| Formula | Case | Functional | Remark | Vertical level above valence band of GaN (charge 0 to +1) [eV] | Relaxation energy after the vertical transition (charge 0 to +1) [eV] | Mass-weighted displacement ΔQ between the charge states (+1/0) [amu^½ Å] |
|---|---|---|---|---|---|---|
| interstitial H atom near the interface of HfO₂ with GaN(0001) | 1.2 Å into the GaN from interface 1, the Ga face, (0001), of GaN against HfO2, bonded to 1 N at charge +1, bonded to 1 Ga + 1 Hf at charge -1 | hybrid DFT (HSE06) | one site in one model; a metastable level; includes a wider rearrangement of the stack; the H stays a proton, with its electrons on the stack's own atoms; this method missed its lab check; includes rebonding | 1.72 | 1.06 | 16.9 |